DFT results

hafnium niobium carbide HfNb5C4 [C2/m, #12] by r²SCAN+DMFT at 600 K with a fixed double counting, paramagnetic -> DMFT bandgap Eg in the PM phase 0.0 eV, mass enhancement m*/m from DFT+DMFT 1.08, linear specific-heat coefficient γ (DMFT, per f.u.) 10.5 mJ/(mol K²), largest instantaneous local magnetic moment along one axis from DMFT 1.69 μB, maximum persistent local moment μ_loc (one Cartesian component, paramagnetic DMFT) 0.08 μB
lithium titanium cobalt carbide LiTi9Co2C9 [P4/mmm, #123], double counting: fixed, bands: pbesol, kelvin: 600 by PBEsol+DMFT at 600 K with a fixed double counting, paramagnetic -> DMFT bandgap Eg in the PM phase 0.0 eV, mass enhancement m*/m from DFT+DMFT 2.08, linear specific-heat coefficient γ (DMFT, per f.u.) 54.9 mJ/(mol K²), maximum persistent local moment μ_loc (one Cartesian component, paramagnetic DMFT) 0.95 μB, largest instantaneous local magnetic moment along one axis from DMFT 1.61 μB
intermetallic ZrTiFe4 [F-43m, #216], double counting: fixed, bands: pbesol, kelvin: 600 by PBEsol+DMFT at 600 K with a fixed double counting, paramagnetic -> DMFT bandgap Eg in the PM phase 0.0 eV, mass enhancement m*/m from DFT+DMFT 2.05, linear specific-heat coefficient γ (DMFT, per f.u.) 64.0 mJ/(mol K²), maximum persistent local moment μ_loc (one Cartesian component, paramagnetic DMFT) 0.90 μB, largest instantaneous local magnetic moment along one axis from DMFT 2.02 μB
LaMo4Sb12 [Im-3], double counting: fixed, kelvin: 600 by PBEsol+DMFT at 600 K with a fixed double counting, paramagnetic -> DMFT bandgap Eg in the PM phase 0.0 eV, long-lived local magnetic moment (DMFT) 1.40 μB, instantaneous local moment from dynamical mean-field theory 2.22 μB
Mn6Co3Sn7 [R-3m], double counting: fixed, kelvin: 600 by r²SCAN+DMFT at 600 K with a fixed double counting, paramagnetic -> DMFT bandgap Eg in the PM phase 0.0 eV, maximum persistent local moment μ_loc (one Cartesian component, paramagnetic DMFT) 2.89 μB, largest instantaneous local magnetic moment along one axis from DMFT 3.23 μB
Fe2ThGeC [Cmcm, #63], double counting: fixed, bands: pbesol, kelvin: 600 by PBEsol+DMFT at 600 K with a fixed double counting, paramagnetic -> DMFT bandgap Eg in the PM phase 0.0 eV, mass enhancement m*/m from DFT+DMFT 2.00, linear specific-heat coefficient γ (DMFT, per f.u.) 27.9 mJ/(mol K²), maximum persistent local moment μ_loc (one Cartesian component, paramagnetic DMFT) 0.80 μB, largest instantaneous local magnetic moment along one axis from DMFT 1.99 μB
zirconium titanium chromium germanide ZrTiCr2Ge2 [Pmn2_1, #31] by PBEsol+DMFT at 600 K with a fixed double counting, paramagnetic -> DMFT bandgap Eg in the PM phase 0.0 eV, mass enhancement m*/m from DFT+DMFT 2.60, linear specific-heat coefficient γ (DMFT, per f.u.) 48.8 mJ/(mol K²), instantaneous local moment from dynamical mean-field theory 2.66 μB, long-lived local magnetic moment (DMFT) 1.66 μB
ordered LaMn2Ge0.5Si0.5C [Amm2, #38], double counting: fixed, bands: r2scan, kelvin: 600 by r²SCAN+DMFT at 600 K with a fixed double counting, paramagnetic -> DMFT bandgap Eg in the PM phase 0.0 eV
Al6Cr8Zr3ScC6 [Cm, #8], double counting: fixed, bands: pbesol, kelvin: 600 by PBEsol+DMFT at 600 K with a fixed double counting, paramagnetic -> DMFT bandgap Eg in the PM phase 0.0 eV, mass enhancement m*/m from DFT+DMFT 1.43, linear specific-heat coefficient γ (DMFT, per f.u.) 68.7 mJ/(mol K²), maximum persistent local moment μ_loc (one Cartesian component, paramagnetic DMFT) 0.51 μB, largest instantaneous local magnetic moment along one axis from DMFT 2.00 μB
ZrNbMn4 [F-43m], double counting: fixed, bands: r2scan, kelvin: 600 by r²SCAN+DMFT at 600 K with a fixed double counting, paramagnetic -> DMFT bandgap Eg in the PM phase 0.0 eV
intermetallic Mn6Cu3Ga [P4mm, #99], double counting: fixed, kelvin: 600 by r²SCAN+DMFT at 600 K with a fixed double counting, paramagnetic -> DMFT bandgap Eg in the PM phase 0.0 eV
magnesium iron nickel antimonide MgFe3Ni4Sb4 [P-43m, #215], u: 6.2, double counting: fixed, bands: r2scan, kelvin: 600 by r²SCAN+DMFT at 600 K with U = 6.2 eV and a fixed double counting, paramagnetic -> DMFT bandgap Eg in the PM phase 0.0 eV, maximum persistent local moment μ_loc (one Cartesian component, paramagnetic DMFT) 2.66 μB, largest instantaneous local magnetic moment along one axis from DMFT 2.84 μB
iron palladium selenide FePd2Se2 [Ibam, #72], j: 0.7, double counting: fixed, bands: pbesol, kelvin: 600 by PBEsol+DMFT at 600 K with J = 0.7 eV and a fixed double counting, paramagnetic -> DMFT bandgap Eg in the PM phase 0.0 eV, mass enhancement m*/m from DFT+DMFT 2.08, linear specific-heat coefficient γ (DMFT, per f.u.) 16.0 mJ/(mol K²), maximum persistent local moment μ_loc (one Cartesian component, paramagnetic DMFT) 1.00 μB, largest instantaneous local magnetic moment along one axis from DMFT 2.05 μB
Mn2Co4SiAs [P4/mmm], double counting: fixed, kelvin: 600 by r²SCAN+DMFT at 600 K with a fixed double counting, paramagnetic -> DMFT bandgap Eg in the PM phase 0.0 eV, maximum persistent local moment μ_loc (one Cartesian component, paramagnetic DMFT) 3.45 μB, largest instantaneous local magnetic moment along one axis from DMFT 3.61 μB
Fe2TiSb [Fm-3m], double counting: fixed, bands: pbesol, kelvin: 600 by PBEsol+DMFT at 600 K with a fixed double counting, paramagnetic -> DMFT bandgap Eg in the PM phase 0.0 eV, mass enhancement m*/m from DFT+DMFT 2.57, linear specific-heat coefficient γ (DMFT, per f.u.) 54.4 mJ/(mol K²), maximum persistent local moment μ_loc (one Cartesian component, paramagnetic DMFT) 0.79 μB, largest instantaneous local magnetic moment along one axis from DMFT 1.80 μB